a-Ga-Zn-O (cation ratio Ga:Zn = 1:1), O atom (bonded to 2 Ga and 2 Zn at 1.92 to 2.11 Å), non-defective cell, melt-quench realization 6 | LAK on r²SCAN geometries (remark: such values missed their lab check; a learned potential made the glass) | C_Q(¹⁷O): 1.92 MHz
amorphous In-Ga-Zn oxide (In:Ga:Zn = 2:3:1), O atom (bonded to 1 In and 2 Ga; 2.59 Å from the defect) at interstitial H (charge -1; as H on metal; nearest metals Ga at 1.7 Å, Zn at 1.8 Å, Ga at 2.7 Å, Ga at 3.1 Å and In at 3.2 Å) | r²SCAN (remark: such values missed their lab check; a learned potential made the glass; usually not the lowest form at this charge) | C_Q(¹⁷O): 5.01 MHz | quadrupole asymmetry parameter η: 0.65
amorphous form of InGaZnO$_{4}$, O atom (of a hydroxyl; neighbours Ga at 1.88 Å (which has 4 O), In at 2.23 Å (6 O); H at 0.992 Å; 0.99 Å from the defect) at interstitial H (charge +1; as a hydroxyl; nearest metals Ga at 2.5 Å, Ga at 2.5 Å, In at 2.8 Å, In at 2.8 Å and Ga at 3.2 Å) | r²SCAN (remark: such values missed their lab check; a learned potential made the glass; includes a lasting rearrangement of the glass) | C_Q(¹⁷O): 6.53 MHz | quadrupole asymmetry parameter η: 0.50
amorphous Ga-Zn oxide (Ga:Zn = 2:1), O atom (bonded to 3 Ga at 1.86 to 1.89 Å), defect-free, quenched sample 7 | r²SCAN with semicore states (remark: such values missed their lab check; a learned potential made the glass) | C_Q(¹⁷O): 5.90 MHz
amorphous In-Ga oxide (In:Ga = 1:1), O atom (bonded to 3 In and 1 Ga; 3.41 Å from the defect) at an O vacancy holding two H (charge +2; as one H on metal and a hydroxyl; the missing O was bonded to 2 In and 2 Ga; nearest metals Ga at 2.0 Å, In at 2.3 Å, Ga at 2.3 Å, In at 3.0 Å and In at 3.3 Å) | LAK on r²SCAN geometries (remark: such values missed their lab check; a learned potential made the glass) | C_Q(¹⁷O): 2.20 MHz
a-In-Ga-O (cation ratio In:Ga = 1:5), O atom (bonded to 3 Ga; 2.68 Å from the defect) at an O vacancy holding one H (charge -1; as H on metal; the missing O was bonded to 3 Ga; nearest metals Ga at 1.9 Å, Ga at 2.1 Å, Ga at 2.2 Å, Ga at 3.2 Å and Ga at 3.3 Å) | LAK on r²SCAN geometries (remark: such values missed their lab check; a learned potential made the glass; metals trap two of the electrons, and in HSE06 such forms are almost never as stable as charge +1) | C_Q(¹⁷O): 5.19 MHz
amorphous Ga-Zn oxide (Ga:Zn = 5:1), O atom (bonded to 3 Ga; 3.72 Å from the defect) at an O vacancy holding one H (charge +1; as H on metal; the missing O was bonded to 3 Ga and 1 Zn; nearest metals Ga at 1.7 Å, Ga at 2.1 Å, Ga at 2.3 Å, Zn at 2.8 Å and Ga at 3.5 Å) | HSE06 on r²SCAN geometries (remark: such values missed their lab check; a learned potential made the glass; the sign means little, as η is near 1) | C_Q(¹⁷O): 4.69 MHz
amorphous form of Ga$_{2}$O$_{3}$, O atom (bonded to 3 Ga at 1.87 to 1.93 Å), non-defective cell, melt-quench realization 7 | r²SCAN with semicore states (remark: such values missed their lab check; a learned potential made the glass) | C_Q(¹⁷O): 5.11 MHz
a-In-Ga-O (cation ratio In:Ga = 1:2), O atom (bonded to 1 In and 2 Ga; 3.92 Å from the defect) at an O vacancy holding two H (charge 0; as two H on metals; the missing O was bonded to 2 In and 1 Ga; nearest metals Ga at 1.9 Å, Ga at 2.7 Å, In at 2.9 Å, Ga at 3.2 Å and In at 3.3 Å) | HSE06 on r²SCAN geometries (remark: such values missed their lab check; a learned potential made the glass; the sign means little, as η is near 1) | C_Q(¹⁷O): 2.86 MHz
a-In–Ga–Zn–O with cation ratio In:Ga:Zn = 1:2:1, O atom (bonded to 2 In and 1 Ga at 1.86 to 2.19 Å), non-defective cell, melt-quench realization 8 | r²SCAN with semicore states (remark: such values missed their lab check; a learned potential made the glass; the sign means little, as η is near 1) | C_Q(¹⁷O): -4.53 MHz
a-In-Zn-O (cation ratio In:Zn = 1:2), O atom (bonded to 1 In and 3 Zn; 3.98 Å from the defect) at interstitial H (charge -1; as H on metal; nearest metals Zn at 1.7 Å, Zn at 1.8 Å, In at 2.9 Å, Zn at 3.0 Å and Zn at 3.2 Å) | LAK on r²SCAN geometries (remark: such values missed their lab check; a learned potential made the glass; usually not the lowest form at this charge; the sign means little, as η is near 1) | C_Q(¹⁷O): 1.24 MHz
amorphous In-Ga-Zn oxide (In:Ga:Zn = 1:1:2), O atom (bonded to 1 In, 1 Ga and 2 Zn; 3.49 Å from the defect) at an O vacancy with one H 3.4 Å away (charge -1; as H on metal; the missing O was bonded to 1 Ga and 3 Zn; the metals nearest to the vacant site are Zn at 1.5 Å, Ga at 1.6 Å, Zn at 2.8 Å, Zn at 3.3 Å and Zn at 3.4 Å) | r²SCAN (remark: such values missed their lab check; a learned potential made the glass; metals trap two of the electrons, and in HSE06 such forms are almost never as stable as charge +1) | C_Q(¹⁷O): 2.09 MHz | quadrupole asymmetry parameter η: 0.18
a-In-Zn-O (cation ratio In:Zn = 2:1), O atom (bonded to 3 In and 1 Zn; 3.17 Å from the defect) at an O vacancy holding one H (charge -1; as H on metal; the missing O was bonded to 2 In and 2 Zn; nearest metals Zn at 2.1 Å, Zn at 2.2 Å, In at 2.5 Å, In at 2.5 Å and In at 3.2 Å) | LAK on r²SCAN geometries (remark: such values missed their lab check; a learned potential made the glass; the structure isn't a minimum in HSE06; it may ionize in a larger cell; metals trap two of the electrons, and in HSE06 such forms are almost never as stable as charge +1; includes a lasting rearrangement of the glass) | C_Q(¹⁷O): 2.08 MHz
a-In–Ga–Zn–O with cation ratio In:Ga:Zn = 2:1:1, O atom (bonded to 1 In and 2 Ga; 3.25 Å from the defect) at an O vacancy with one H 2.1 Å away (charge -1; as H on metal; the missing O was bonded to 2 In and 1 Ga; the metals nearest to the vacant site are Ga at 1.5 Å, In at 1.7 Å, In at 2.3 Å, Ga at 3.8 Å and In at 3.9 Å) | r²SCAN (remark: such values missed their lab check; a learned potential made the glass; metals trap two of the electrons, and in HSE06 such forms are almost never as stable as charge +1) | C_Q(¹⁷O): 4.88 MHz | quadrupole asymmetry parameter η: 0.61
a-In–Ga–Zn–O with cation ratio In:Ga:Zn = 3:1:1, O atom (bonded to 4 In; 3.23 Å from the defect) at an O vacancy holding one H (charge -1; as H on metal; the missing O was bonded to 3 In and 1 Ga; nearest metals Ga at 1.6 Å, In at 1.8 Å, In at 2.3 Å, In at 2.7 Å and In at 3.4 Å) | LAK on r²SCAN geometries (remark: such values missed their lab check; a learned potential made the glass; metals trap two of the electrons, and in HSE06 such forms are almost never as stable as charge +1) | C_Q(¹⁷O): 3.37 MHz
a-In–Ga–Zn–O with cation ratio In:Ga:Zn = 1:3:6, O atom (bonded to 1 In, 1 Ga and 2 Zn; 3.21 Å from the defect) at an O vacancy (charge 0; the missing O was bonded to 2 Ga and 1 Zn; nearest metals Ga at 1.0 Å, Ga at 2.0 Å, Zn at 2.4 Å, Zn at 3.1 Å and Zn at 3.6 Å) | HSE06 on r²SCAN geometries (remark: such values missed their lab check; a learned potential made the glass; the sign means little, as η is near 1) | C_Q(¹⁷O): 2.94 MHz